Computed values

According to PBEsol on r²SCAN+rVV10 geometries, a slab model of the orthorhombic Pca21 ZrO2 (101) surface (free-standing, 4 cation layers) (polar axis ∥ c, H2O adsorbed on both sides (3 per side per 37 Å² cell), the positive side losing 1 H⁺ per cell to the negative side) (remark: not checked against measurements) has a surface formation energy (mean of both faces, relative to the crystal and free H2O at 0 K) of -0.19 J/m², a relative energy (references: bulk monoclinic P21/c and free H2O, 0 K) of -57.3 meV per cation, a parent-crystal ΔE vs. bulk monoclinic (P21/c) of 52.3 meV per cation and a change in total energy per cell when the adsorbate-free film takes up H2O (negative if stabilizing) of -8.371 eV.
According to one-shot HSE06 on r²SCAN+rVV10 orbitals and geometries, a free-standing (011) film of 6 cation layers cut from polar orthorhombic (Pca21) Hf0.5Zr0.5O2 (polar axis c, Hf and Zr in alternate planes, with 1 × (F⁻ added on the positive face and O replaced by F on the negative face) per 37 Å² cell) (remark: not checked against measurements) has a surface formation energy (mean of both faces, relative to the crystal and free HF and H2O at 0 K) of 0.87 J/m², a total energy referenced to the monoclinic (P21/c) bulk crystal and isolated HF and H2O at T = 0 K of 406.3 meV per cation, a parent-crystal ΔE vs. bulk monoclinic (P21/c) of 66.1 meV per cation, a reaction energy per pair of surface charges added to the bare film, consuming HF and releasing H2O (negative = favorable) of -4.011 eV and a shift in bulk-based ionization potential from the bare-slab value (averaged over both surfaces) of 0.70 eV.
At the HSE06 on r²SCAN+rVV10 geometries level, an antipolar Pbca HfO2 (100) slab in vacuum (6 cation layers) (hkl in the 10.0 × 5.2 × 5.0 Å cell setting, 1 HCl/26 Å² adsorbed on each face) (remark: not checked against measurements) shows a surface formation energy (mean of both faces, relative to the crystal and free HCl at 0 K) of 0.78 J/m², a relative energy (references: bulk monoclinic P21/c and free HCl, 0 K) of 272.0 meV per cation, a parent-crystal ΔE vs. bulk monoclinic (P21/c) of 57.8 meV per cation and an average adsorption energy E_ads per HCl molecule, referenced to the clean slab (negative if favourable) of -1.917 eV.